PBEsol on HSE06 geometries run on monoclinic zirconia, hafnium–titanium defect pair (Hf_Zr–Ti_Zr), charge -1, spin 1/2, about C1 symmetry, nucleus: Zr with 7 O at 2.06 to 2.29 Å, 3.43 Å from the atom with the most spin (remark: not checked against measurements) finished: ⁹¹Zr quadrupole coupling constant CQ = -19.2 MHz